First-principles data

Calculations on orthorhombic Ti2TaAl3 (010) (Cmmm, No. 65) (17.8 Å film) with GGA-PBEsol yield a surface energy σ of 1.75 J m-2. With r2SCAN+rVV10, we obtain for hexagonal CaNiPd3Ga6 (P-6m2, No. 187) (remark: doubtful: it includes the strain energy of another functional's geometry) a formation energy of -0.58 eV per atom. Calculations on a Zr dopant on a Ba site (Zr(Ba)) (9-fold site) in tetragonal Ba2CaAu (P4mm, No. 99) (1 in 16) with r2SCAN+SOC yield a density of states N(E) averaged over approximately EF ± 0.4 eV of 0.976 states/eV per atom. With r²SCAN, we obtain for BaCoGa4 (Pmma) a unit-cell parameter a of 7.745 Å, a lattice constant b of 3.999 Å and a length of lattice vector c of 7.777 Å. With r2SCAN+D3(BJ)-ATM+SOC, we obtain for hexagonal Ba3AlN3 (P63/m, No. 176) a formation energy of -0.91 eV per atom. Calculations on a neutral missing Cu atom (V(Cu)) in orthorhombic CsCuSe4 (P212121, No. 19) (48-atom cell) with WC (remark: doubtful) yield a net spin magnetisation per cell of 0.005 Bohr magnetons and a largest on-site spin moment of 0.001 Bohr magnetons. With BLYP, we obtain for an Au dopant on a Ga site (Au(Ga)) in tetragonal MnGaGe (P4/nmm, No. 129) (1 in 8) a density of states N(E) averaged over approximately EF ± 0.4 eV of 0.539 states/eV per atom, a spin polarization near EF of -22.88 %, a net spin magnetisation per cell of 15.13 Bohr magnetons and a largest on-site spin moment of 1.962 Bohr magnetons. Calculations on the neutral H interstitial (H(i)) in monoclinic Li2PbSnS2Se2 (C2, No. 5) (32-atom cell, from the pure elements) with r2SCAN+rVV10 yield a formation energy of 1.57 eV. Calculations on tetragonal Cs2IrClBr5 (100) (I4mm, No. 107) (3.7 Å film) with HSE yield an electron affinity χ of 5.45 eV. Calculations on a Pd dopant on a Cu site (Pd(Cu)) in trigonal Mg3Y3Cu2Zn (P31m, No. 157) (1 in 6) with r²SCAN yield a substitution energy of -1.48 eV. Calculations on a neutral Al-on-Cu antisite (Al(Cu)) (next to 8 Pt and 4 Ru) in tetragonal RuPt4Cu2Al (P4/mmm, No. 123) (32-atom cell) with GGA-PBEsol yield a density of states N(E) averaged over approximately EF ± 0.4 eV of 0.906 states/eV per atom. Calculations on an Al dopant on an In site (Al(In)) in tetragonal Ca2Au3InGa4 (P-4m2, No. 115) (1 in 4) with r²SCAN yield a unit-cell parameter a of 4.286 Å, a length of lattice vector c of 11.19 Å, an avg. dopant–NN distance (8 neighbors) of 2.785 Å and a relative variation of the volume per atom of -1.066 %. Calculations on an Al dopant on a B site (Al(B)) in T2-phase Ta5B2Ge (25% Al) with r2SCAN+D3(BJ)-ATM yield a density of states N(E) averaged over approximately EF ± 0.4 eV of 0.356 states/eV per atom. Calculations on the (11-20) facet of rhombohedral lithium azide (LiN3) (R-3m, No. 166) (4.9 Å film) with HSE yield an electron affinity χ of 1.60 eV. Calculations on neutral interstitial F (F(i)) in elpasolite K2NaCrF6 (30-atom cell) with r2SCAN+rVV10 yield a net spin magnetisation per cell of 8 Bohr magnetons and a largest on-site spin moment of 2.531 Bohr magnetons. Calculations on a Ce dopant on a Ti site (Ce(Ti)) (6-fold site) in hexagonal titanium monoxide (TiO) (P-62m, No. 189) (11.1% Ce) with r²SCAN yield a unit-cell parameter a of 5.089 Å, a length of lattice vector c of 2.978 Å, an avg. dopant–NN distance (6 neighbors) of 2.304 Å and a relative variation of the volume per atom of 8.511 %.